Calculated properties

adsorbate-free W(110), reacted HI (split into I (on W) and H (on W)), surface coverage 0.88 nm⁻² by r2SCAN on r2SCAN+rVV10 geometries (remark: other products may be lower) → work function with the adsorbate 4.54 eV
bare, unpassivated (100) TiN, adsorbed product of the step CoCp(CO)2 → Co(C5H5)(CO)* + CO*, surface coverage 0.86 nm⁻² by r2SCAN on r2SCAN+rVV10 geometries (remark: the product may have lower forms) → work function with the adsorbate 3.65 eV